Within HISS, As at the Si position (As<sub>Si</sub>) in beta-silicon nitride (total magnetic moment 1 μB for q = 0 and 0 μB for q = -1, metastable configuration at q = -1) (remark: one charge is never the lowest (negative U)) is found to have a mass-weighted structural difference ΔQ = (Σ m<sub>i</sub> ΔR_i²)^½ between charge states 0 and -1 of 3.40 amu^½ Å and a largest single-atom relaxation between charge states 0 and -1 of 0.65 angstrom.
The Ge–H complex (Ge<sub>Si</sub>–H<sub>i</sub>) in diamond cubic silicon (No. 227) (N↑ − N↓ equivalent to 0 μB at q = +1 and 1 μB at q = 0) was studied in HSE06 hybrid DFT (remark: one charge is never the lowest (negative U)), where its mass-weighted structural difference ΔQ = (Σ m<sub>i</sub> ΔR_i²)^½ between charge states +1 and 0 equals 0.68 amu^½ Å and its largest single-atom relaxation between charge states +1 and 0 equals 0.06 angstrom.
Within r2SCAN meta-GGA, Pt at the Ga position (Pt<sub>Ga</sub>) in hexagonal gallium nitride (N↑ − N↓ equivalent to 2 μB at q = -1 and 1 μB at q = -2) (remark: one charge would lose its carrier to a band) is found to have a mass-weighted structural difference ΔQ = (Σ m<sub>i</sub> ΔR_i²)^½ between charge states -1 and -2 of 5.20 amu^½ Å and a largest single-atom relaxation between charge states -1 and -2 of 0.35 angstrom.
An interstitial B atom (B<sub>i</sub>) in monoclinic hafnia (No. 14) (total magnetic moment 1 μB for q = +2 and 0 μB for q = +1, metastable configuration at q = +1) was studied in r2SCAN meta-GGA (remark: one charge is never the lowest (negative U)), where its mass-weighted structural difference ΔQ = (Σ m<sub>i</sub> ΔR_i²)^½ between charge states +2 and +1 equals 3.11 amu^½ Å and its largest single-atom relaxation between charge states +2 and +1 equals 0.20 angstrom.
Within DD-r2SCAN, Pt on Si's site in alpha-quartz SiO2 (P3221) (net spin 1 μB at charge -1 and 0 μB at charge -2, in a metastable form at charge -2) is found to have a mass-weighted structural difference ΔQ = (Σ m<sub>i</sub> ΔR_i²)^½ between charge states -1 and -2 of 2.87 amu^½ Å and a largest single-atom relaxation between charge states -1 and -2 of 0.26 angstrom.
The Bi–vacancy pair (E center) (Bi<sub>Ge</sub>–V<sub>Ge</sub>) in diamond-cubic germanium (N↑ − N↓ equivalent to 2 μB at q = -1 and 1 μB at q = -2) was studied in HSE06 hybrid DFT (remark: the spin is unsure; depends on the cell's size), where its mass-weighted structural difference ΔQ = (Σ m<sub>i</sub> ΔR_i²)^½ between charge states -1 and -2 equals 1.69 amu^½ Å and its largest single-atom relaxation between charge states -1 and -2 equals 0.08 angstrom.
Within HISS, Hg on Ga's site in InGaZnO4 (P2/m) (with its cations ordered, net spin 1 μB at charge 0 and 0 μB at charge -1) is found to have a mass-weighted structural difference ΔQ = (Σ m<sub>i</sub> ΔR_i²)^½ between charge states 0 and -1 of 2.42 amu^½ Å and a largest single-atom relaxation between charge states 0 and -1 of 0.18 angstrom.
An O vacancy (V<sub>O</sub>) in m-zirconium dioxide (O sublattice position coordinated by 4 Zr atoms, mean separation 2.21 Å, total spin magnetization 0 μB (charge state 0), 1 μB (charge state -1)) was studied in DD-r2SCAN, where its mass-weighted structural difference ΔQ = (Σ m<sub>i</sub> ΔR_i²)^½ between charge states 0 and -1 equals 1.64 amu^½ Å and its largest single-atom relaxation between charge states 0 and -1 equals 0.11 angstrom.
Within HSE06 hybrid DFT, an O vacancy near the interface of amorphous HfO2 on amorphous In3GaZn2O8 (2.8 Å into the amorphous In3GaZn2O8 from interface 2, at a site bonded to 3 In + 1 Zn) (remark: one site in one model; the glass itself may hold the carrier; a lower structure may be missing; this method missed its lab check; includes rebonding) is found to have a mass-weighted atomic displacement on charge capture or emission, ΔQ (+2/0) of 13.7 amu^½ Å.
Within HISS, a Si vacancy (V<sub>Si</sub>) in zinc-blende Si<sub>0.5</sub>Ge<sub>0.5</sub> (ordered compound, not a random alloy, M<sub>tot</sub>(q = -1) = 3 μB, M<sub>tot</sub>(q = -2) = 2 μB) (remark: the spin is unsure) is found to have a mass-weighted structural difference ΔQ = (Σ m<sub>i</sub> ΔR_i²)^½ between charge states -1 and -2 of 2.83 amu^½ Å and a largest single-atom relaxation between charge states -1 and -2 of 0.19 angstrom.
Within HSE06 hybrid DFT, F at the C position (F<sub>C</sub>) in 4H-silicon carbide (No. 186) (h configuration on the C sublattice, M(q = 0) = 1 μ_B, M(q = -1) = 0 μ_B, with the q = 0 state metastable) is found to have a mass-weighted structural difference ΔQ = (Σ m<sub>i</sub> ΔR_i²)^½ between charge states 0 and -1 of 1.10 amu^½ Å and a largest single-atom relaxation between charge states 0 and -1 of 0.15 angstrom.
Br at the O position (Br<sub>O</sub>) in alpha-aluminum oxide (total magnetic moment 1 μB for q = +4 and 2 μB for q = +3, metastable configuration at q = +3) was studied in HISS (remark: it has rearranged away from the named sites; one charge is never the lowest (negative U); the spin is unsure; an unsure charge correction), where its mass-weighted structural difference ΔQ = (Σ m<sub>i</sub> ΔR_i²)^½ between charge states +4 and +3 equals 3.80 amu^½ Å and its largest single-atom relaxation between charge states +4 and +3 equals 0.39 angstrom.
H interstitial near the nitrided SiO<sub>2</sub>/4H-SiC interface on the polar (0001) and (000-1) faces (SiO<sub>2</sub>/Si-face 4H-SiC(0001) after nitridation, within the amorphous SiO<sub>2</sub> layer 1.9 Å from interface 1, q = +1: bound to 1 N, q = -1: bound to 1 Si) was studied in HSE06 hybrid DFT (remark: one site in one model; this method missed its lab check; includes rebonding), where its mass-weighted atomic displacement on charge capture or emission, ΔQ (+1/-1) equals 4.3 amu^½ Å.
Within r2SCAN meta-GGA, N at the O position (N<sub>O</sub>) in beta-gallium(III) oxide (3-fold Ga-coordinated O site, mean distance 1.91 Å, total magnetic moment 0 μB for q = +3 and 1 μB for q = +2, metastable configuration for q = +3) (remark: one charge is never the lowest (negative U); a lower electronic state was found; one charge would lose its carrier to a band) is found to have a mass-weighted structural difference ΔQ = (Σ m<sub>i</sub> ΔR_i²)^½ between charge states +3 and +2 of 2.84 amu^½ Å and a largest single-atom relaxation between charge states +3 and +2 of 0.21 angstrom.
A La vacancy (V<sub>La</sub>) in hexagonal lanthana (N↑ − N↓ equivalent to 1 μB at q = -2 and 0 μB at q = -3) was studied in HISS (remark: one charge is never the lowest (negative U)), where its mass-weighted structural difference ΔQ = (Σ m<sub>i</sub> ΔR_i²)^½ between charge states -2 and -3 equals 3.95 amu^½ Å and its largest single-atom relaxation between charge states -2 and -3 equals 0.24 angstrom.
Mn on Hf's site in HfZrO4 (Pc) (net spin 2 μB at charge +1 and 3 μB at charge 0) was studied in HISS (remark: the spin is unsure; may be a broken-symmetry spin state), where its mass-weighted structural difference ΔQ = (Σ m<sub>i</sub> ΔR_i²)^½ between charge states +1 and 0 equals 3.35 amu^½ Å and its largest single-atom relaxation between charge states +1 and 0 equals 0.19 angstrom.